First-principles data

gaseous Ti(NCO)(NMe2)3 (name: tris(dimethylamido)(isocyanato)titanium) was studied in ωB97M-V//ωB97X-D3(BJ), where its Ti 3d share of the extra electron's orbital in the relaxed anion equals 90 %, its C 2p share of the extra electron's orbital in the relaxed anion equals 4 % and its root-mean-square radius of the extra electron's orbital in the relaxed anion equals 1.3 Å.